Calculated properties

| crystal | space group | system | functional | remark | Bader charge of the Mo atom in charge state +5 [e] | Bader charge of the Mo atom in charge state +3 [e] | Bader charge of the Mo atom in charge state +2 [e] |
|---|---|---|---|---|---|---|---|
| MgZnO2 | Pmc21 | Mo_i center, ordered phase of the alloy | r²SCAN | this charge state isn't settled | 2.43 | 1.99 | 1.72 |